First-principles data

[r²SCAN] LiPt2Be (331) surface (space group Fm-3m): surface energy σ = 1.92 J/m2